First-principles data

formula  symmetry  system  theory  WF [eV]  experimental value
LaIr₂GaP  P4/nmm, no. 129  (100) surface plane, top layer LaIr₂GaP, then LaIr₂GaP  r2SCAN meta-GGA  3.81  -
Sr₂Zn₄InGe₃  P4̄m2, no. 115  (001) surface plane, top layer Zn, then InGe  r2SCAN meta-GGA  3.59  -
Nb₂Zn₃Al  R3̄m, no. 166  (0001) surface plane, top layer Nb, then Al  r2SCAN meta-GGA  4.09  -
Th2NiB10  Pbam  (100) surface, ending in B over Ni  r2SCAN meta-GGA  4.73  -
Ti2Co6B  Fm-3m  (100) surface, ending in half a plane of Co over Co4B  r2SCAN meta-GGA  4.40  -
BiSb₂Te₄  R3̄m, no. 166  (011̄2) surface plane, top layer Te, then Te and Sb  r2SCAN+rVV10  4.33  -
Nb₂GaC  R3m, no. 160  (101̄1) surface plane, top layer Nb, then C  r2SCAN meta-GGA  3.37  -
TiPd₆In  P4/mmm, no. 123  (101) surface plane, top layer 0.5 Pd (out of 2 Pd), then PdIn, 2 Pd and TiPd  r2SCAN meta-GGA  4.29  -
Li(O₂)₄  R3̄m, no. 166  (213̄1) surface plane, top layer 2 O, then Li  r2SCAN+rVV10  5.14  -
Zr2Co3Sn2  R3m  (01-12) surface, ending in Co over 2 Sn  r2SCAN meta-GGA  4.04  -
SmCu2Ge2  I4/mmm  (101) surface, ending in Sm over Cu  r2SCAN meta-GGA  2.30  -
Er2Ni2In  Cmmm  (010) surface, ending in Er over Ni  r2SCAN meta-GGA  2.94  -
Nb₆Sn₅  Immm, no. 71  (001) surface plane, top layer 2 Sn, then 2 Nb  r2SCAN meta-GGA  4.37  -
Y₂RuIrGa  Imm2, no. 44  (011) surface plane, top layer Ir, then Y  r2SCAN meta-GGA  3.47  -
La₄PSe₃  Cmmm, no. 65  (010) surface plane, top layer La, then 2 Se  r2SCAN+rVV10  2.40  -
C40 TiSi₂  -  (101̄0) surface plane, top layer Ti, then 2 Si  r2SCAN meta-GGA  3.23  TiSi2 (Fddd): work function = 3.95 eV